Computed values

PBEsol (partly with r2SCAN force constants) + T-matrix and Boltzmann transport gives the N interstitial (Nᵢ) in 3C-SiC (neutral charge state, 1 unpaired electron, defect concentration 1 × 10²⁰ cm⁻³) (remark: the same calculation in r2SCAN missed its lab check; leaves out scattering by the defect's spin or reorientation; may not be converged in the phonon mesh; from a small supercell, whose images affect the defect strongly; rough, as its distortion may be an artifact of one k-point) a drop in κ_lat at T = 300 K of 59 % and a thermal resistivity increment ΔW (300 K) of 3.0 m K/kW.